formula  space group  case  functional  remark  surface formation energy [J m⁻²]
monoclinic La₄Pd₂Sn₅  C2/m, monoclinic  (110)-oriented surface, thickness t = 12.9 Å  PET-OMAD-S (machine-learned potential)  -  0.99
orthorhombic Pd₂Ni₃GeSi₃  Amm2, orthorhombic  (010)-oriented surface, thickness t = 16.1 Å  vdW-DF3-opt2  doubtful: it includes the strain energy of another functional's geometry  1.79
RbMo3Se3  P63/m  (0001) surface, 4.5 Å film  SevenNet-l3i5 (machine-learned potential)  -  0.64
InBi  P-6m2  (11-20) surface, 15.4 Å film  optPBE-vdW  doubtful: it includes the strain energy of another functional's geometry  0.39
hexagonal Sc₃PdAl₃Si₂  P6̄2m, hexagonal  (101̄0)-oriented surface, thickness t = 22.8 Å  DFT-HSE06  doubtful: it includes the strain energy of another functional's geometry  1.39
cubic TiAuCuIn  F4̄3m, cubic  (110)-oriented surface, thickness t = 4.5 Å  DFT-r2SCAN  -  1.13
cubic CrAl₁₂  Im3̄, cubic  (001)-oriented surface, thickness t = 11.2 Å  DFT-PBEsol  -  1.34
trigonal ordered K₁.₅Na₁.₅Bi  P3m1, trigonal  (112̄0)-oriented surface, thickness t = 14.1 Å  DFT-HSE06  -  0.28
rhombohedral MgCd₂Hg₂Te₅  R3m, rhombohedral  (112̄0)-oriented surface, thickness t = 9.2 Å  DFT (LDA)  doubtful: it includes the strain energy of another functional's geometry  0.39
NbMoCo4  P-3m1  (10-10) surface, 8.1 Å film  HSEsol  doubtful: it includes the strain energy of another functional's geometry  2.85
tetragonal SrIrSi  P4/nmm, tetragonal  (100)-oriented surface, thickness t = 12.2 Å  DFT-HSE06  doubtful: it includes the strain energy of another functional's geometry  1.21
GdCu  Pm-3m  (110) surface, 9.7 Å film  PET-OMat-S (machine-learned potential)  -  0.67
tetragonal BiSO  I4/mmm, tetragonal  (100)-oriented surface, thickness t = 3.9 Å  MACE-MPA-0 (machine-learned potential)  -  0.32
Na2PdSe2  Cmc21  (100) surface, 5.5 Å film  SCAN+rVV10  doubtful: it includes the strain energy of another functional's geometry  0.98
orthorhombic VW₂Si₆  C222, orthorhombic  (001)-oriented surface, thickness t = 6.4 Å  DFT-PBEsol  -  2.41
NdNi2P2  I4/mmm  (100) surface, 3.9 Å film  DFT-PBEsol  -  1.58
tetragonal AgBGeO₄  I4̄, tetragonal  (100)-oriented surface, thickness t = 12.1 Å  LAK  doubtful: it includes the strain energy of another functional's geometry  1.32
tetragonal MoRh₃Zn₂  P4/mmm, tetragonal  (101)-oriented surface, thickness t = 10.9 Å  DFT-r2SCAN  -  2.23
tetragonal MoCr₃Rh₄  I4/mmm, tetragonal  (100)-oriented surface, thickness t = 3.7 Å  DFT (LDA)  not the ground state; doubtful: it includes the strain energy of another functional's geometry  3.43
tetragonal FeRhPd  P4/nmm, tetragonal  (110)-oriented surface, thickness t = 7.6 Å  HSE12  doubtful: it includes the strain energy of another functional's geometry  1.78
tetragonal Nb₂Rh  I4/mcm, tetragonal  (101)-oriented surface, thickness t = 8.0 Å  DFT-r2SCAN  -  2.52
monoclinic TiVSi₄  C2/m, monoclinic  (001)-oriented surface, thickness t = 21.2 Å  r2SCAN+rVV10  -  1.58
orthorhombic Mg₂Cd₃STe₄  Imm2, orthorhombic  (100)-oriented surface, thickness t = 4.5 Å  DFT-PBEsol  -  0.27
WTiSiC3  P3m1  (11-20) surface, 4.7 Å film  PET-OMat-S (machine-learned potential)  -  1.80
V4Cr3  Cm  (010) surface, 5.8 Å film  DFT-PBEsol  -  3.49
orthorhombic ScGa  Cmcm, orthorhombic  (100)-oriented surface, thickness t = 11.9 Å  PET-MAD-S 1.6 (machine-learned potential)  -  1.66
tetragonal lanthanum antimonide  P4/mmm, tetragonal  (110)-oriented surface, thickness t = 17.5 Å  DFT (LDA)  doubtful: it includes the strain energy of another functional's geometry  0.86
cubic ZrPdNiSn  F4̄3m, cubic  (110)-oriented surface, thickness t = 9.1 Å  SevenNet-0 (machine-learned potential)  -  0.86
orthorhombic TiMo₁₁  Cmmm, orthorhombic  (010)-oriented surface, thickness t = 19.9 Å  DFT-r2SCAN  -  3.01
Co2Pt  Pnma  (100) surface, 5.1 Å film  HSE03  doubtful: it includes the strain energy of another functional's geometry  1.91
cotunnite-type manganese difluoride  -  (001)-oriented surface, thickness t = 6.9 Å  HSEsol  not the ground state; doubtful: it includes the strain energy of another functional's geometry  0.19
tetragonal Pt₃Zn₂  P4/mmm, tetragonal  (110)-oriented surface, thickness t = 6.0 Å  BEEF-vdW  doubtful: it includes the strain energy of another functional's geometry  1.53